DFT results

| formula | space group | case | method | remark | conduction band minimum below the vacuum level [eV] |
|---|---|---|---|---|---|
| WSeS | C2/m | freestanding sheet, 4 layers thick | LDA | - | 4.2 |
| HfZr$_2$Se$_6$ | R$\bar{3}$ | freestanding sheet, 4 layers thick | PBE+D3(BJ) | - | 5.2 |
| ScCl3 | R-3 | sheet, 1 layer | LDA | - | 4.6 |
| CsRbCl2 | P-3m1 | (10-10) surface, 8.0 Å film | PBE | - | 1.7 |
| CdHgSeTe | P3m1 | (11$\bar{2}$0) surface, film 9.1 angstroms in thickness | WC | - | 4.3 |
| 3C-SiC | F-43m | (110) surface, 6.2 Å film, hydrogen-capped | LDA | - | 2.9 |
| ScBi$_2$SbTe$_6$ | Cm | freestanding sheet, number of layers: 1 | PBE+D3(BJ) | doubtful | 3.9 |
| Mg$_2$SnSiN$_4$ | I$\bar{4}$ | (100) surface, film 11.8 angstroms in thickness | PBEsol | - | 5.1 |